Q: What does HSE06 give for an undercoordinated Si site (one dangling bond, three bonds to C) occupied by As instead of Si near the interface of SiO2 on {0001}-oriented 4H-SiC (4H-SiC(0001) Si-face/SiO2, interface no. 1, 0.8 Å on the semiconductor side) (remark: one site in one model; not checked against measurements)?
A: The passivation reaction energy (negative if exothermic) exchanging atoms with grey As and Si (Fermi level at mid-gap of 4H-SiC) is 0.33 eV.